DFT-r2SCAN run on LaPd9In2 in P4/mmm, cadmium on the indium site, 1 in every 4 substituted finished: substitution energy E_sub = 0.84 eV